DFT results

With r2SCAN+rVV10, we obtain for ScSbTe$_{3}$ (space group R3m) a formation energy of -0.77 eV/atom.
Calculations on Sn7SiO8(SO4)8 (space group P-1) with r2SCANh yield a formation energy of -1.56 eV/atom.
With r2SCANh, we obtain for Sr$_{6}$YGa(BO$_{3}$)$_{6}$ (space group R$\bar{3}$) a formation energy of -3.07 eV/atom.
With HSE06, we obtain for In27As26N (space group P1) a formation energy of -0.31 eV/atom.
With r2SCAN0, we obtain for the hafnium tungsten oxide Hf$_{7}$WO$_{16}$ (space group P1) a formation energy of -3.62 eV/atom.
Calculations on the calcium nickel germanide Ca$_{3}$Ni$_{4}$Ge$_{4}$ (space group I$\bar{4}$3m) with r2SCAN yield a formation energy of -0.57 eV/atom.
With r2SCAN+U, we obtain for the gallium aluminum molybdenum oxide Ga$_{7}$AlMo$_{8}$O$_{32}$ (space group Fmm2) a formation energy of -2.10 eV/atom.
Calculations on the ruthenium phosphide Ru$_{3}$P$_{2}$ (space group P$\bar{3}$m1) with r2SCAN yield a formation energy of -0.55 eV/atom.